Simulation summary

| compound | space group | case | functional | remark | ΔEf [eV] |
|---|---|---|---|---|---|
| TlMnVCl6 | P312 | neutral Cl vacancy, 27-atom cell, from the pure elements | r2SCAN | doubtful: the reference from which the result counts may be unsound | 1.69 |
| tetragonal In4GaP4As | I-4m2 | neutral V_In center (next to 4 P), 30-atom cell, from the pure elements | PET-OMat-S (machine-learned potential) | - | 3.94 |
| monoclinic indium gallium aluminum nitride InGaAl2N4 | C2/m | neutral V_N center (next to 3 Al, 2 Ga and 1 In), 32-atom cell, from the pure elements | HSE06 | doubtful: it includes the strain energy of another functional's geometry | 3.79 |
| Zr3Ir2RhAl3 | P31m | neutral Al-on-Zr antisite, 27-atom cell, from the pure elements | r2SCAN | - | 1.09 |
| rhombohedral rubidium potassium copper arsenide RbK2Cu3As2 | R-3m | neutral V_Rb center, 32-atom cell, from the pure elements | r2SCAN+rVV10 | - | 2.06 |
| rhombohedral Sc2SbBi | R-3m | neutral V_Sc center, 28-atom cell, from the pure elements | r2SCAN+SOC | - | 3.35 |
| tetragonal yttrium nickel copper silicide YNiCuSi2 | I-4m2 | neutral V_Si center, 25-atom cell, from the pure elements | HSE06 | doubtful: it includes the strain energy of another functional's geometry | 2.79 |
| orthorhombic scandium indium nitride Sc2InN | Cmcm | neutral V_Sc center (4-fold site), 32-atom cell, from the pure elements | MS-PBEl | doubtful: it includes the strain energy of another functional's geometry | 3.02 |
| tetragonal Ti-Pt-Pd compound TiPt9Pd2 | P4/mmm | neutral Ti_Pt center (site 1 of 4), 24-atom cell, from the pure elements | PBEsol | - | -0.94 |
| orthorhombic ordered Ga0.125Al0.875N | Fmm2 | neutral Ga_Al center (site 3 of 4), 64-atom cell, from the pure elements | PBEsol+D3(BJ) | doubtful: it includes the strain energy of another functional's geometry | 2.21 |
| trigonal Zr5Sb3S | P-31m | neutral V_S center, 54-atom cell, from the pure elements | r2SCAN | - | 2.39 |
| CsInBr2 | C2/c | neutral Br vacancy, 32-atom cell, from the pure elements | PBEsol | - | 3.21 |
| cubic barium titanium niobium oxide Ba2TiNbO6 | Fm-3m | neutral Ba_i center, 30-atom cell, from the pure elements | MS-B86bl | doubtful: it includes the strain energy of another functional's geometry | 10.97 |
| rhombohedral Ca3GeN3 | R-3 | neutral V_Ca center, 28-atom cell, from the pure elements | LDA | doubtful: it includes the strain energy of another functional's geometry | 3.87 |
| tetragonal cesium magnesium iodide Cs2MgI4 | I4/mmm | neutral V_Mg center, 35-atom cell, from the pure elements | r2SCAN | - | 5.06 |
| orthorhombic Ru6GeSi5 | Pmmm | neutral V_Ru center (14-fold site), 24-atom cell, from the pure elements | PBEsol | - | 2.22 |
| monoclinic cesium barium tin telluride Cs2BaSn2Te4 | C2/m | neutral V_Te center (7-fold site), 27-atom cell, from the pure elements | r2SCAN | - | 2.31 |
| orthorhombic magnesium manganese nitride Mg3MnN3 | Cmcm | neutral V_Mg center (5-fold site), 28-atom cell, from the pure elements | MACE-MPA-0 (machine-learned potential) | - | 1.88 |
| Hf3TiC2N2 | C2/m | neutral Hf vacancy (site 3 of 4), 48-atom cell, from the pure elements | SG4 | doubtful: it includes the strain energy of another functional's geometry | 3.64 |
| trigonal In2Ga2PSb3 | P3m1 | neutral P_i center, 32-atom cell, from the pure elements | LDA | doubtful: it includes the strain energy of another functional's geometry | 1.90 |
| AsSe2 | - | neutral V_As center in a sheet, 30-atom cell, Se-rich | r2SCAN+D3(BJ)-ATM | doubtful: it includes the strain energy of another functional's geometry | 1.64 |
| TaMo2 | P-3m1 | neutral Ta vacancy, 36-atom cell, Mo-rich | r2SCAN+SOC | doubtful: it includes the strain energy of another functional's geometry | 4.15 |
| Sc3NbPd12 | P4/mmm | neutral Pd vacancy (site 3 of 5), 32-atom cell, from the pure elements | PET-OMat-S (machine-learned potential) | - | 1.99 |
| tetragonal Mg-Ti-Ga compound Mg2TiGa | P4/mmm | neutral Xe_i center, 32-atom cell, from the pure elements | MS-PBEl | doubtful: it includes the strain energy of another functional's geometry | 9.28 |